Simulation summary

We ran optB86b-vdW on a bilayer of α-In2Se3-type In2S3 (fourfold side down) on α-In2Se3-type In2S3 (fourfold side up) midway between AcBbA BaAcB and AcBbA CbBaC stacking (stacking listed bottom to top, anions in uppercase) (remark: not checked against measurements; a layer's own planes slip at some shifts, so it may keep its form only by symmetry; sensitive to the choice of valence shells) and found that its energy relative to AcBbA BaAcB stacking is 18.93 meV per unit cell and its interlayer distance between facing atomic planes is 3.117 Å.
We ran r2SCAN+rVV10 on a bilayer of α-In2Se3 (fourfold side down) on α-In2Se3 (fourfold side up) with its upper layer shifted 1/6 of the cell's long diagonal from AcBbA AcCbA stacking (sites lettered from the bottom, anions in capitals, AcBbA BaAcB is at 1/3) (remark: not checked against measurements) and found that its energy relative to AcBbA BaAcB stacking is 45.89 meV per unit cell and its interlayer distance between facing atomic planes is 3.329 Å.